At the r²SCAN+U level, CaMo2O4 (space group Fd-3m, No. 227) shows a calcium electric field gradient (Vzz) of -1.48 ×10²¹ V/m², a η of the EFG at Ca of 0.53, a magnitude of CQ(Ca) of 1.46 MHz, a highest Ca NQR frequency of 0.305 MHz, a molybdenum electric field gradient (Vzz) of -3.97 ×10²¹ V/m² and a η of the EFG at Mo of 0.30. According to DFT (r2SCAN), Ba2CaPd2 (space group Immm, No. 71) has a real permittivity ε′ at 633 nm of -0.92 and an ε2 at 633 nm of 12. According to r²SCAN+rVV10, La4SnPTe2 (space group P2/m) has an average QTAIM atomic volume of La of 24.3 Å3, an average QTAIM atomic volume of Sn of 42.7 Å3, an average QTAIM atomic volume of P of 35.4 Å3 and an average QTAIM atomic volume of Te of 43.4 Å3. According to r²SCAN+rVV10 shifted to the HSE06 gap, AgNpSe3Tl (space group Cmcm, No. 63) has a refractive index in the long-wavelength limit of 2.96, a high-frequency dielectric constant of 8.78, a RI at 589 nm of 3.38, a birefringence in the long-wavelength limit of 0.157, a birefringence at 589 nm of 0.323 and an E_onset (direct absorption, α = 1/μm) of 1.72 eV. At the DFT (r2SCAN) level, Ga2IrNi (space group P4/mmm, No. 123) shows a V/N of 12.9 Å³/atom. At the DFT (r2SCAN) level, BaCaMg2Si2 (space group P-3m1, No. 164) shows a barium electric field gradient (Vzz) of -3.83 ×10²¹ V/m², a η of the EFG at Ba of 0.00, a magnitude of CQ(Ba) of 21.9 MHz, a highest Ba NQR frequency of 10.9 MHz, a calcium electric field gradient (Vzz) of 0.21 ×10²¹ V/m² and a η of the EFG at Ca of 0.00. At the DFT (r2SCAN) level, NiPdSc (space group C2/m, No. 12) shows a scandium electric field gradient (Vzz) of 1.46 ×10²¹ V/m², a η of the EFG at Sc of 0.41, a magnitude of CQ(Sc) of 7.78 MHz, a highest Sc NQR frequency of 1.64 MHz, a nickel electric field gradient (Vzz) of 4.41 ×10²¹ V/m² and a η of the EFG at Ni of 0.11. According to DFT (r2SCAN), Cs3K2O6U (space group C2/m, No. 12) has a saturation magnetisation μ_0M_s of 0.046 T and a spin polarization at the Fermi level of -99 %. At the r²SCAN+U level, F5LiW (space group C2/c, No. 15) shows a dNN(Li–F) of 1.85 angstrom and a dNN(W–F) of 1.94 angstrom. At the DFT (r2SCAN) level, Ga3Sc (space group R-3m, No. 166) shows an absorptive part of the interband relative permittivity at 0.5 eV of 80, an absorptive part of the interband relative permittivity at 0.75 eV of 77, an absorptive part of the interband relative permittivity at 1 eV of 64, an absorptive part of the interband relative permittivity at 1.25 eV of 51, an absorptive part of the interband relative permittivity at 1.5 eV of 40 and an absorptive part of the interband relative permittivity at 2 eV of 39. According to r²SCAN+U+rVV10, CdCl8Co2K (space group P-1, No. 2) has an average Bader charge of K of 0.90 e, an average Bader charge of Cd of 1.25 e, an average Bader charge of Co of 1.29 e and an average Bader charge of Cl of -0.59 e. According to DFT (r2SCAN), Fe8HfY3 (space group R3m, No. 160) has a volume scaling exponent of the magnetic moment of 0.90 and an incompressibility K of 114 GPa. At the hybrid DFT (HSE06) level, Pb2CdO2BrCl (space group Cm) shows a computed minimum direct band gap of 3.39 eV, a computed electronic band gap Eg with SOC included of 3.04 eV and a computed direct band gap with SOC of 3.20 eV. At the r²SCAN+U level, K2MnGeF6 (space group R-3) shows an enthalpy of formation of -2.72 eV atom⁻¹. According to r²SCAN+rVV10, I8Na6Sr (space group Fm-3m, No. 225) has a V/N of 35.3 Å³/atom. At the r²SCAN+rVV10 level, AsTe5Zr4 (space group C2/m, No. 12) shows an elastic shear modulus of 38.5 GPa, an elastic modulus (E) of 94.3 GPa, a transverse contraction ratio of 0.23, a calculated density of 6.57 g/cc, an incompressibility K of 57.3 GPa and a Ranganathan–Ostoja-Starzewski anisotropy index of 0.46.